Calculated properties

compound	space group	case	method	result
lonsdaleite Ge	-	+1.5% shear strain between [1-100] and [0001]	r2SCAN	softest optical mode frequency at q = 0 (negative if unstable) 53.57 cm-1
fluorite-type CoSi2	Fm-3m, no. 225	+1.6% biaxial strain in the (110) plane	PET-MAD-S 1.6 (machine-learned potential)	softest optical mode frequency at q = 0 (negative if unstable) 287.9 cm-1
ordered Sn1.5GeSi0.5N4	Pm, no. 6	-	SevenNet-l3i5 (machine-learned potential)	softest optical mode frequency at q = 0 (negative if unstable) 64.80 cm-1
LuAl3O6	R3	-	SevenNet-0 (machine-learned potential)	softest optical mode frequency at q = 0 (negative if unstable) 153.6 cm-1
ordered Sn0.5Si0.25Ge0.25Se2	Imm2, no. 44	-	MACE-MPA-0 (machine-learned potential)	softest optical mode frequency at q = 0 (negative if unstable) -114.5 cm-1
BiLiO3	R-3c, no. 167	-	SevenNet-0+D3(BJ) (machine-learned potential)	softest optical mode frequency at q = 0 (negative if unstable) -182.2 cm-1
BaCOSn	P3m1, no. 156	-	SevenNet-0 (machine-learned potential)	softest optical mode frequency at q = 0 (negative if unstable) 66.25 cm-1
ordered CdSe0.8Te0.2	I-4m2, no. 119	-	revPBE+D3(BJ)	softest optical mode frequency at q = 0 (negative if unstable) 20.42 cm-1
PbSnSTe	R3m	-	PET-OMAD-S (machine-learned potential)	softest optical mode frequency at q = 0 (negative if unstable) 42.09 cm-1
zinc-blende GaP	-	-1% biaxial strain in the (110) plane	GFN1-xTB (tight binding)	softest optical mode frequency at q = 0 (negative if unstable) 303.1 cm-1
AsHgIZn	P3m1, no. 156	-	PBE+D3(BJ)	softest optical mode frequency at q = 0 (negative if unstable) 17.45 cm-1
ordered CuGa0.5Al0.5O2	P-3m1, no. 164	-	PBEsol	softest optical mode frequency at q = 0 (negative if unstable) 61.22 cm-1; average ε_∞ 5.787; isotropically averaged refractive index n(λ → ∞) 2.406; extraordinary minus ordinary refractive index -0.319
wurtzite CdO	-	-	PBEsol+U	softest optical mode frequency at q = 0 (negative if unstable) 54.57 cm-1
Al2NP	P3m1	+1.2% biaxial strain in the (0001) plane	PBEsol	softest optical mode frequency at q = 0 (negative if unstable) 146.0 cm-1
ClPZr	P3m1, no. 156	-	PET-OMAD-S+D3(BJ) (machine-learned potential)	softest optical mode frequency at q = 0 (negative if unstable) 145.1 cm-1
CaCl2-type Br2Ca	-	-	PBEsol	softest optical mode frequency at q = 0 (negative if unstable) 36.72 cm-1; average ε_∞ 3.316; isotropically averaged refractive index n(λ → ∞) 1.821